First-principles data

We ran PBE0-D3(BJ)//ωB97X-D3(BJ) on the gas-phase dissociation GaMe(SMe) → GaMe + SMe (remark: not checked against measurements) and found that its BDE(0 K) is 1.89 eV. We ran transition-state theory on r2SCAN+rVV10 on Mo(C6H6)2 adsorbed on W native oxide, modeled as a-WO3 with 4.1 OH/nm² (at a gas pressure of 10 Pa, in a 1.46 nm² simulation cell) (remark: not checked against measurements; a structure isn't fully relaxed; an electron probably moves on adsorption; may be too low, as electrons probably enter the slab's coarsely sampled conduction band; one patch of a glass that a learned potential made; the adsorbed molecule is an ion) and found that its log10(θ) at adsorption-desorption equilibrium for the intact molecule, 250 °C, reactions ignored is -0.1. We ran PBEsol (partly with r2SCAN force constants) + T-matrix and Boltzmann transport on Zr on Si's site in zinc-blende GeSi (space group F-43m) (ordered model, neutral, Zr relaxed off the site, 1e20 defects/cm³, 300 K, relaxation-time approximation) (remark: the same calculation in r2SCAN missed its lab check; from a small supercell, whose images affect the defect strongly; the real, disordered material conducts heat much less well) and found that its phonon frequency at 50% thermal conductivity accumulation is 1.1 THz and its MFP below which phonons contribute 50% of the lattice thermal conductivity is 1000 nm. We ran r2SCAN on N substituting for Si at the Lomer dislocation in Si (space group #227) (Burgers vector 1/2⟨110⟩, line along ⟨110⟩, glide plane (001), core structure: 5/7 ring, one defect per 15.4 Å of line) (remark: not checked against measurements; the crystal between the cell's cores is strongly sheared) and found that its bulk defect level (+1/0) above Ev is 0.14 eV and its bulk defect level (0/-1) above Ev is 0.68 eV. We ran r2SCAN on an O atom (bonded to 1 In and 3 Zn; 3.27 Å from the defect) at an O vacancy holding one H (charge -1; as H on metal; the missing O was bonded to 1 In, 1 Ga and 1 Zn; nearest metals In at 1.7 Å, Ga at 1.8 Å, Zn at 2.1 Å, Zn at 2.8 Å and Ga at 3.1 Å) in melt-quenched amorphous InGaZnO4 (quench rate 3 K/ps) (remark: not checked against measurements; a learned potential made the glass; metals trap two of the electrons, and in HSE06 such forms are almost never as stable as charge +1; without the cell's charged background, about 0.2 eV higher per unit of positive charge; with the core hole its sign may differ) and found that its O 1s XPS binding energy shift (initial-state approximation) referenced to the mean of all O sites in the defect-free film is -0.42 eV and its initial-state O 1s core-level binding energy shift relative to the same atom in the defect-free structure is -0.22 eV. We ran r2SCAN+rVV10 on wurtzite-type GaN with scandium substituted on 16.7% of the cation sites ((0001) epitaxial film, -2% biaxial strain, alloy modeled by one Ga40Sc8N48 SQS) and found that its cell volume normalised by the number of cation sites is 22.94 Å³, its ratio of lattice constants c/a is 1.663, its ⟨u⟩ is 0.3738 and its in-plane film stress, averaged over the two in-plane directions (tensile > 0) is -8.0 GPa. When F on O's site in amorphous In-Ga-Zn oxide (In:Ga:Zn = 2:1:1) (charge -1, as a fluoride ion, with two electrons trapped near it, with F bonded to Ga at 1.91 Å, In at 2.16 Å) is calculated with r2SCAN (remark: a learned potential made the glass; in a larger cell the conduction band may take its electrons), the maximum harmonic wavenumber ν̃_max of the defect atoms, host held fixed is 422 cm⁻¹ and the net Bader charge of that fluorine atom is -0.80 e. When bis(cyclopentadienyl)dimethylhafnium adsorbed on a full inhibitor layer of acetylacetone (enol) (bound by Hacac + OH* → C5H7O2* + H2O; 3.3 per nm²) on amorphous HfO2 with 6.7 OH/nm² (1.19 nm² supercell) is calculated with ωB97M-V//r2SCAN+rVV10 (remark: not checked against measurements; one patch of a glass that a learned potential made), the adsorption energy for molecular (undissociated) adsorption, negative if favourable is -0.76 eV. When the ligand transfer F* + Al(CH3)3 → CH3* + AlF(CH3)2, which hands CH3 to a top Ca atom (originally bonded to 7 F) on CaF2(111) (1.52 nm² cell) is calculated with RPBE//r2SCAN+rVV10 (remark: not checked against measurements; the ligand ends on another atom), the E_rxn, isolated reactants to isolated products is 1.16 eV. When cyclo[CH(SiI2)CHCHCHCH]* → cyclo[CH(SiI)CHCHCHCH]* + I* on Si-terminated C54-TiSi2(111) is calculated with rev-vdW-DF2 (remark: this method missed its lab check), the activation barrier relative to the adsorbed reactant is 0.12 eV. When polar o-ZrO2 with 6.25% of the cations replaced by Ti (biaxially strained (-2%) (111) film, single Zr30Ti2O64 SQS, coherent polarization reversal by exchange of the polar and nonpolar spacer layers) is calculated with r2SCAN+rVV10, the saddle-point volume per cation site is 33.34 Å³ and the calculated energy gap (at the transition state) is 3.4 eV. When a defect pair of a substitutional Ti impurity at the Si site and a N monovacancy in beta-Si3N4 (charge -2, spin 1/2, on the N site with 3 Si at a mean 1.74 Å, about Cs symmetry, nucleus: Si with 4 N at 1.67 to 1.76 Å, 3.2 Å from the atom with the most spin, mean of 2 alike) is calculated with r2SCAN on HSE06 geometries, the integrated spin magnetization in the atom's Voronoi volume is 0.001 electrons. We ran r2SCAN-D4//ωB97X-D3(BJ) on the gas-phase dissociation ZnEt(OtBu) → ZnEt + OtBu (remark: not checked against measurements) and found that its BDE(0 K) is 3.62 eV. When gaseous Ti(NH2)2(NMe2)2⁺ (doublet, cation of: diamidobis(dimethylamido)titanium) is calculated with ωB97X-D3(BJ), the minimum Hirshfeld spin population on a single dimethylamido ligand is 0.12 and the highest sum of Hirshfeld atomic spin populations over one dimethylamido ligand is 0.91. When a surface O atom (bonded to H and Si; donating an H bond to O; 0.8 Å below the adsorbate-free surface's top heavy atom) beside reacted HCOOH (split into CHO2 (on Si) and H (on O)) on surface of dried amorphous SiO2, with exposed Si atoms under strain and 1.4 free OH per square nanometre (adsorption density 0.69 nm⁻²) is calculated with r2SCAN ΔSCF on r2SCAN+rVV10 geometries (remark: its lab check passed, but had no case like this; one small patch, and a learned potential made the glass; the surface is metastable, as it has a lower form; other products may be lower), the O 1s BE (vs. E_vac of the adsorbate-free surface, one-point calibration to experiment) is 538.07 eV, the O 1s relative binding energy (substrate line set to zero) is -0.10 eV, the O 1s core-level shift excluding final-state screening, relative to the same line of the substrate is -0.56 eV and the final-state (screening) contribution to the O 1s binding energy shift from the substrate line is 0.46 eV. When the (111) TiN surface (space group #225) (asymmetric N/Ti-terminated (1×1) slab, 17.1 Å thick, cut across a 1.22 Å interlayer gap and relaxed) is calculated with r2SCAN (remark: r2SCAN probably overstates the clean faces' magnetism), the work function Φ (on the side cut with N outermost) is 6.9 eV and the work function Φ (on the side cut with Ti outermost) is 4.5 eV. When the reaction CHCC* → CH* + C2* on Si-terminated IrSi(011) (axes b < a < c) is calculated with r2SCAN+rVV10//rev-vdW-DF2 (remark: not checked against measurements), the energy of reaction with all species adsorbed separately is 0.99 eV. We ran PBEsol on r2SCAN+rVV10 geometries on the layered Ruddlesden-Popper perovskite Ba2HfO4 ((001) film, 0% epitaxial strain, I4/mmm phase, ideal RP cell axes, a ≤ b) (remark: not checked against measurements) and found that its site-averaged aa component of the O Born effective charge tensor is -2.71 e, its mean O BEC along b is -2.71 e and its Born effective charge along c averaged over all O ions is -2.75 e. We ran DD-r2SCAN on a substitutional C impurity at the O site in monoclinic Ga2O3 (oxygen site having 3 gallium neighbours, mean distance 1.87 Å, excess of spin-up over spin-down worth 1 μB at charge +5 and 0 μB at charge +4) (remark: it has rearranged away from the named sites; the same atoms are lower as another defect; an unsure charge correction; the host also self-traps holes; such values missed their lab check) and found that its vertical valence-band-to-defect transition energy, initial charge +5 is 3.73 eV. We ran r2SCAN + Boltzmann transport with a constant relaxation time on Zr7As4 (space group C2/m) (r2SCAN structure, axes b < c < a) (remark: this method missed its lab check on Hall coefficients for a constant mean free path; a component's sign depends on the scattering that is assumed; so anisotropic that a polycrystal's value can lie far from the mean) and found that its ordinary RH at 295 K (low-field limit, directional average, negative if electron-like) is 4.75 ×10⁻¹⁰ m³/C. When a P4mm PbTiO3(001) ferroelectric capacitor with RuO2-terminated SrRuO3(001) top and bottom electrodes in short circuit (25 cation planes thick, ending in PbO, cubic perovskite SrRuO3 strained to fit the film, abrupt single-domain model, planes counted from the interface that the polarization points away from) is calculated with r2SCAN+rVV10 (remark: not checked against measurements), the average Bader charge of the cations in cation plane 7 is 1.43 e, the average Bader charge of the cations in cation plane 8 is 2.30 e, the average Bader charge of the cations in cation plane 9 is 1.43 e, the average Bader charge of the cations in cation plane 10 is 2.30 e, the average Bader charge of the cations in cation plane 11 is 1.43 e and the average Bader charge of the cations in cation plane 12 is 2.30 e. When one CO2 molecule in organosilicate glass (SiCOH) with CH3/Si = 1/3 (Si30C10O55H30 model) (deepest energy well in a single cell, centered 2.87 Å from the closest atom of the undisturbed matrix, with a closest contact of 2.83 Å between O and H) is calculated with PBE0-D3(BJ) on r2SCAN+rVV10 geometries (remark: not checked against measurements; the glass is a bond-switching model), the ΔE_sol (free gas → dissolved state, negative if exothermic) is -0.38 eV. When a substitutional Mo impurity at the Ge site in cristobalite-like GeSe2 (space group #122) is calculated with DD-RSH-CAM (remark: less sure for a partly filled d or f shell), the (2−/3−) triple acceptor level above the valence band is 2.56 eV and the (2−/3−) triple acceptor level below the conduction band is 0.31 eV. We ran HSE06 on r2SCAN geometries on vacancy-mediated Cu diffusion in TiC (space group #225) (on the C sublattice, in a pair with one C vacancy) (remark: not checked against measurements; a hybrid on so coarse a k-mesh is unreliable in a metal; activation energies built on it missed their lab check) and found that its migration barrier in all three dimensions is 2.84 eV. We ran harmonic transition-state theory on optB88-vdW//rev-vdW-DF2 on the surface reaction CH2CHCO(ads) + O(ads) → CH2CCO(ads) + OH(ads) on Rh(111) (remark: the same calculation in rev-vdW-DF2 missed its lab check on barriers) and found that its common logarithm of the rate constant of the forward reaction in s⁻¹ per site, at 200 °C and unit coverages is -2.5, its common logarithm of the rate constant of the forward reaction in s⁻¹ per site, at 300 °C and unit coverages is 0.5, its common logarithm of the rate constant of the forward reaction in s⁻¹ per site, at 400 °C and unit coverages is 2.6 and its log10 of the reverse rate constant in s⁻¹ at 300 °C, per site at unit coverages is 3.4. When one F atom replacing one O atom in a-In2O3 (mean across sites, EF at CBM, reservoirs ½F2 and ½O2) is calculated with HSE06 (remark: a learned potential made the glass; not checked against measurements; some sites trap no further electrons), the formation energy at charge +1 is -1.55 eV. We ran r2SCAN + Landauer transport on the Σ39 (752)[-111] symmetric tilt grain boundary in fcc Cu (remark: this method missed its lab check) and found that its area-specific resistance is 0.147 fΩ m², its mean electron reflection probability is 14.4 % and its Landauer G/A is 0.9849 ×10¹⁵ S/m². We ran PBEsol on HSE06 geometries on a Si dangling bond (backed by three Si, a centre of the Pb family) with added F (charge 0; 0.5 Å into the Si from the interface; nearest its centre are F at 0.8 Å, Si at 0.8 Å and Si at 2.7 Å) in a stack of Si(001)–SiO2 interface model 3 (remark: atoms' shifts narrowly missed their lab check; one small model of the interface) and found that its initial-state shift in the 2p binding energy of one silicon atom caused by the defect centered 3.7 Å away is 0.02 eV, its mean initial-state Si 2p core-level shift (CLS) in binding energy due to the defect for 2 atoms at 3.9 Å from its centre is 0.00 eV, its initial-state shift in the 2p binding energy of one silicon atom caused by the defect centered 4.0 Å away is 0.00 eV, its initial-state shift in the 1s binding energy of one oxygen atom caused by the defect centered 4.0 Å away is -0.03 eV, its initial-state shift in the 1s binding energy of one oxygen atom caused by the defect centered 4.1 Å away is -0.03 eV and its initial-state shift in the 2p binding energy of one silicon atom caused by the defect centered 4.1 Å away is -0.01 eV. We ran r2SCAN on wurtzite Al0.67Sc0.33N with Hf on 18.8% of the cation sites and compensating vacancies on 6.25% of the cation sites (stress-free, one quasi-random Al20Sc16Hf9N48 cell) (remark: the same calculation in r2SCAN+rVV10 missed its lab check) and found that its electromechanical coupling factor kt² is 40.2 %. When one Rh atom on free-standing monolayer h-BN with a single B vacancy whose 3 rim atoms are replaced by O (at the transition state for passing through) is calculated with r2SCAN+rVV10, the sheet distortion energy (E_dist) is 4.58 eV. When the gas-phase dissociative electron attachment e⁻ + SnBrI2 → SnBrI⁻ + I is calculated with ωB97M-V//ωB97X-D3(BJ) (remark: not checked against measurements), the thermochemical threshold at 0 K is -0.96 eV. When the gas-phase dissociative electron attachment e⁻ + Te(vinyl)Cl → Te(vinyl)⁻ + Cl is calculated with ωB97M-V//ωB97X-D3(BJ) (remark: not checked against measurements), the thermochemical threshold at 0 K is 0.69 eV.